r²SCAN+rVV10 run on triclinic In7NbSe20 in No. 1 finished: mass density = 5.22 g/cm^3, ΔE vs. competing phases = 114 meV per atom, cohesive energy (E_coh) = 3.26 eV atom⁻¹
r²SCAN+U run on rhombohedral CeCr(BO3)2 in No. 148 finished: mass density = 4.72 g/cm^3, ΔE vs. competing phases = 6 meV per atom
r2SCAN run on FeSi-type ZrSb finished: mass density = 7.74 g/cm^3, ΔE vs. competing phases = 9 meV per atom, cohesive energy (E_coh) = 4.91 eV atom⁻¹, total density of states (TDOS) at EF = 0.44 per eV per atom
r²SCAN+rVV10 run on orthorhombic KTaWO6 in No. 46 finished: mass density = 5.94 g/cm^3, ΔE vs. competing phases = 8 meV per atom, cohesive energy (E_coh) = 6.54 eV atom⁻¹
r2SCAN run on monoclinic AuO in No. 12 finished: mass density = 11.09 g/cm^3, ΔE vs. competing phases = 40 meV per atom, cohesive energy (E_coh) = 3.21 eV atom⁻¹
r²SCAN+rVV10 run on tetragonal Mg8Cd16Zn7MnSe32 in No. 82 finished: mass density = 4.97 g/cm^3, ΔE vs. competing phases = 13 meV per atom, cohesive energy (E_coh) = 3.08 eV atom⁻¹
r2SCAN run on orthorhombic CuHgSI in No. 33 finished: mass density = 6.62 g/cm^3, ΔE vs. competing phases = 18 meV per atom, cohesive energy (E_coh) = 2.43 eV atom⁻¹ [experiment: CuHgSI (orthorhombic, low-temperature): density = 6.71 g/cm³]
r²SCAN+U run on rhombohedral lanthanum iron oxide finished: mass density = 6.63 g/cm^3, ΔE vs. competing phases = 6 meV per atom [experiment: LaFeO3 (orthorhombic perovskite, Pbnm, Pnma): density = 6.705 g/cm³ (powder, XRD Rietveld refinement)]
r2SCAN run on Al(IO3)3 in P63 finished: mass density = 4.95 g/cm^3, ΔE vs. competing phases = -48 meV per atom, cohesive energy (E_coh) = 3.40 eV atom⁻¹
r2SCAN run on tetragonal HfTaVN in No. 129 finished: mass density = 12.64 g/cm^3, ΔE vs. competing phases = 124 meV per atom, cohesive energy (E_coh) = 6.85 eV atom⁻¹, total density of states (TDOS) at EF = 0.68 per eV per atom
r2SCAN run on tetragonal HfGa2 in No. 141 finished: mass density = 10.24 g/cm^3, cohesive energy (E_coh) = 4.51 eV atom⁻¹, total density of states (TDOS) at EF = 0.293 per eV per atom
r2SCAN run on tetragonal CuHg2AlTe4 in No. 121 finished: mass density = 6.68 g/cm^3, ΔE vs. competing phases = 9 meV per atom, cohesive energy (E_coh) = 2.49 eV atom⁻¹
r2SCAN run on orthorhombic strontium cerium oxide in No. 62, without spin polarization finished: mass density = 5.74 g/cm^3, cohesive energy (E_coh) = 6.29 eV atom⁻¹ [experiment: SrCeO3 (perovskite, Pnma): density = 5.854 g/cm³ (from unit-cell volume)]
r2SCAN run on triclinic Hg8Cd15ReSe16S8 in No. 1 finished: mass density = 6.21 g/cm^3, ΔE vs. competing phases = 104 meV per atom, cohesive energy (E_coh) = 2.41 eV atom⁻¹, total density of states (TDOS) at EF = 0.07 per eV per atom
r2SCAN run on orthorhombic YAuAl in No. 62 finished: mass density = 8.36 g/cm^3, ΔE vs. competing phases = -60 meV per atom, cohesive energy (E_coh) = 4.59 eV atom⁻¹, total density of states (TDOS) at EF = 0.50 per eV per atom
r2SCAN run on tetragonal NdNi2Sb2 in No. 139 finished: mass density = 8.37 g/cm^3, ΔE vs. competing phases = 44 meV per atom, total density of states (TDOS) at EF = 0.35 per eV per atom
r²SCAN+rVV10 run on tetragonal VCuAl2 in No. 123 finished: mass density = 5.18 g/cm^3, ΔE vs. competing phases = -10 meV per atom, cohesive energy (E_coh) = 4.44 eV atom⁻¹, total density of states (TDOS) at EF = 0.33 per eV per atom
r²SCAN+rVV10 run on ZnAlON in Pmc21 finished: mass density = 4.64 g/cm^3, ΔE vs. competing phases = -3 meV per atom, cohesive energy (E_coh) = 5.00 eV atom⁻¹
r2SCAN run on monoclinic Sr12LaLu23O48 in No. 8 finished: mass density = 8.32 g/cm^3, ΔE vs. competing phases = 39 meV per atom, cohesive energy (E_coh) = 6.70 eV atom⁻¹
r2SCAN run on cubic YNi7O12 in No. 204 finished: mass density = 6.29 g/cm^3, cohesive energy (E_coh) = 4.93 eV atom⁻¹, total density of states (TDOS) at EF = 0.16 per eV per atom
r²SCAN+rVV10 run on CuGaSe2 in P-4m2 finished: mass density = 5.62 g/cm^3, ΔE vs. competing phases = 11 meV per atom, cohesive energy (E_coh) = 3.69 eV atom⁻¹ [experiment: CuGaSe2 (I-42d): cohesive energy = 3.456 eV per atom (mass spectrometry); CuGaSe2 (chalcopyrite, I-42d): density = 5.56 g/cm³]
r²SCAN+U run on tetragonal Li9V21O40 in No. 82 finished: mass density = 4.14 g/cm^3, ΔE vs. competing phases = 22 meV per atom
r2SCAN run on NiNb4Se8 in P63/mmc finished: mass density = 6.65 g/cm^3, ΔE vs. competing phases = -11 meV per atom, cohesive energy (E_coh) = 4.85 eV atom⁻¹, total density of states (TDOS) at EF = 0.32 per eV per atom
r²SCAN+rVV10 run on orthorhombic YAgSe2 in No. 19 finished: mass density = 6.02 g/cm^3, ΔE vs. competing phases = 13 meV per atom, cohesive energy (E_coh) = 4.65 eV atom⁻¹ [experiment: density = 5.79 g/cm³ (orthorhombic, AgErSe2 type, X-ray density)]
r2SCAN run on cubic Ba4As3 in No. 220 finished: mass density = 5.17 g/cm^3, ΔE vs. competing phases = 46 meV per atom, cohesive energy (E_coh) = 3.70 eV atom⁻¹, total density of states (TDOS) at EF = 1.17 per eV per atom
r2SCAN run on orthorhombic Sm3InS6 in No. 58 finished: mass density = 5.63 g/cm^3, ΔE vs. competing phases = -14 meV per atom
r2SCAN run on tetragonal MnFe3Al4 in No. 139 finished: mass density = 5.35 g/cm^3, ΔE vs. competing phases = 62 meV per atom, cohesive energy (E_coh) = 4.16 eV atom⁻¹, total density of states (TDOS) at EF = 0.45 per eV per atom
r2SCAN run on trigonal CsPd2Te3 in No. 164 finished: mass density = 5.85 g/cm^3, ΔE vs. competing phases = 7 meV per atom, cohesive energy (E_coh) = 3.27 eV atom⁻¹
r2SCAN run on Sr3CuZn3 in C2/m finished: mass density = 4.52 g/cm^3, ΔE vs. competing phases = 24 meV per atom, cohesive energy (E_coh) = 2.12 eV atom⁻¹, total density of states (TDOS) at EF = 0.70 per eV per atom
r²SCAN+rVV10 run on GdFeO3-type YVO3 finished: mass density = 5.60 g/cm^3, ΔE vs. competing phases = -53 meV per atom, cohesive energy (E_coh) = 6.93 eV atom⁻¹
r²SCAN+rVV10 run on monoclinic NiCrTe4 in No. 10 finished: mass density = 7.00 g/cm^3, ΔE vs. competing phases = 23 meV per atom, cohesive energy (E_coh) = 3.40 eV atom⁻¹, total density of states (TDOS) at EF = 0.34 per eV per atom
r²SCAN+rVV10 run on orthorhombic Sc3Sb in No. 63 finished: mass density = 4.55 g/cm^3, cohesive energy (E_coh) = 4.51 eV atom⁻¹, total density of states (TDOS) at EF = 0.926 per eV per atom